{"compound": "orthorhombic hafnium oxide (HfO2)", "space_group": "Pca2_1, #29", "system": "complex of an oxygen-site vacancy and a lanthanum atom occupying a hafnium lattice site", "method": "HSE06", "remark": "the host may rearrange around La_Hf(+2)", "binding energy for Fermi level at the host's own trapped hole's level (energy released on pairing) [eV]": 0.59}